HISS gives CuFr5O2Te [P4/mmm] ((110)-plane biaxial strain: -2%) a lowest optical phonon at the zone centre (negative if imaginary) of 26.23 cm⁻¹.
rSCAN predicts that Sn2AuNi3 [P6/mmm] (remark: doubtful: it includes the strain energy of another functional's geometry) has a formation energy of -0.07 eV/atom.
HSE06 predicts that Nb3Ti2N5 [P-6m2] has a calculated band gap of 0.00 eV.
HSE06 gives AlInZr4 [P-6m2] (remark: without LO-TO splitting) a highest zone-center phonon of 279 cm-1.
r²SCAN predicts that Hg3MgSSe2Te [Cm] has a shortest distance from Te to its first shell of neighbours of 2.793 Å and a longest distance from Te to its first shell of neighbours of 2.807 Å.
WC predicts that anti-NiAs-type niobium mononitride has a formation energy of -1.53 eV/atom. Experimentally, NbN (phase not stated) has a formation enthalpy of -59 kcal/mol (298 K).
HSE06+D3(BJ) predicts that PbZr2GeS6Se2 [Cm] (at a pressure of 1.5 GPa) has a calculated smallest direct gap of 1.222 eV.
HISS gives Al3InN2As2 [P3m1] (at a pressure of 10 GPa) a density of states within about 0.2 eV of the Fermi level of 0.020 states/eV per atom.
PBEsol gives Ba3As2P4N8O6 [P-1] (under uniaxial strain of -2.4% in the [001] direction) a volume of 13.4 Å³/atom.
HSE06 predicts that RuNaF6 [R-3] ((0001)-plane biaxial strain: -0.5%) (remark: doubtful: it relaxed to a cell whose proportions differ from the given one's by over 8%) has a calculated band gap of 3.77 eV.
HSE06 predicts that calcium zirconium oxide [R-3] has a formation energy of -3.42 eV/atom. Experimentally, CaZrO3 (Pnma) has a formation enthalpy of -1766.9 kJ/mol (298 K).
PBEsol gives Mo2WVSi8 [Pmmm] a lowest optical phonon at the zone centre (negative if imaginary) of 161.2 cm⁻¹, an electron-phonon coupling constant λ of 0.212 and an electrons' mean free path at 300 K of 9.496 nm.